First-principles data

| compound | symmetry | system | theory | calculated VBM–CBM gap [eV] | measured |
|---|---|---|---|---|---|
| wurtzite BeO | P63mc, No. 186 | +2% biaxial strain in the (10-10) plane, other dimensions held | DD-RSH-CAM | 11.4 | unstrained BeO (P63mc): band gap = 10.6 eV |
| IrLaAs | I41md, No. 109 | +1% biaxial strain in the (100) plane | HSE06 hybrid DFT | 0.0 | unstrained IrLaAs (I41md): band gap = 0 eV (a metal, no gap) |